Calculated properties

When Pb4BeS4Te [#87] is calculated with MACE-MPA-0 (machine-learned potential), the G_Hill is 10.11 GPa, the Young's modulus E in the Hill approximation is 27.42 GPa, the elastic stiffness coefficient c11 is 59.63 GPa, the elastic stiffness coefficient c12 is 18.97 GPa, the elastic stiffness coefficient c13 is 14.33 GPa and the elastic stiffness coefficient c33 is 71.40 GPa.
When MgCd3Se2Te2 [#35] is calculated with PET-MAD-S 1.6 (machine-learned potential), the G_Hill is 13.89 GPa, the Young's modulus E in the Hill approximation is 37.50 GPa, the Poisson's ratio (Voigt–Reuss–Hill average) is 0.350, the longitudinal wave speed cL in a polycrystal is 3.428 km/s, the aggregate shear-wave velocity VS is 1.647 km/s and the Debye characteristic temperature from elastic data is 174.7 K.
When Ta2WCo9 [#160] is calculated with MACE-MPA-0 (machine-learned potential), the G_Hill is 114.1 GPa, the Young's modulus E in the Hill approximation is 295.9 GPa, the elastic stiffness coefficient c11 is 414.8 GPa, the elastic stiffness coefficient c12 is 174.2 GPa, the elastic stiffness coefficient c13 is 145.7 GPa and the elastic stiffness coefficient c33 is 422.4 GPa.
We ran MACE-MPA-0 (machine-learned potential) on HfTiAg [#123] and found that its G_Hill is 44.60 GPa, its Young's modulus E in the Hill approximation is 117.6 GPa, its structural energy difference relative to the I4mm form is -0.250 meV atom⁻¹, its Poisson's ratio (Voigt–Reuss–Hill average) is 0.318, its longitudinal wave speed cL in a polycrystal is 4.142 km/s and its aggregate shear-wave velocity VS is 2.139 km/s.